Crystal, Symmetry, System, Functional, E_em(Mn²⁺) from r²SCAN+U [eV]
Ca3Al2O6, I4/mmm, -, "r2SCAN+U, scaled to measurement", 1.64
Na2MgSiO4, Pc, -, "r2SCAN+U, scaled to measurement", 2.50
Na3Mg4InSi8O22F2, P1, -, "r2SCAN+U, scaled to measurement", 1.93
ZnSnF6, R-3, -, "r2SCAN+U, scaled to measurement", 2.20
Ca2Mg(BO3)2, C2/m, -, "r2SCAN+U, scaled to measurement", 1.80
RbZnPO4, P2_1, -, "r2SCAN+U, scaled to measurement", 2.45
ordered Mg0.5Cd0.5Se0.5S0.5, Pca2_1, "ion: Mn2+, site: Cd", "r2SCAN+U, scaled to measurement", 2.293